Computed values

W on the Co sublattice at the Σ5 (310)[001] symmetric tilt GB of CoSi2 with the fluorite structure, substituting for Co 0.2 Å from the boundary plane, one solute atom per 0.89 nm² / r2SCAN meta-GGA (remark: not checked against measurements; a lower, rearranged form isn't counted) / segregation energy from its most stable form, off the lattice sites beside an empty Co site, in bulk CoSi2 (negative if bound) -1.86 eV
Ta replacing Co at the coincident-site interface formed by Si-terminated CoSi2(111) and N-terminated WC-type TaN(0001), one solute atom per 0.86 nm², matched at 7:12 surface cells, rotated by 10.9°, TaN strained by -2.2% and -2.2% / DFT (PBEsol) (remark: not checked against measurements; an idealized interface, with no sites tried inside the TaN; may depend strongly on the coverage; a lower structure may exist; the clean interface may be only metastable; the solute relaxes over 1 Å off that site) / segregation energy from its most stable form, off the lattice sites beside an empty Co site, in bulk CoSi2 (negative if bound) (most stable site) -3.18 eV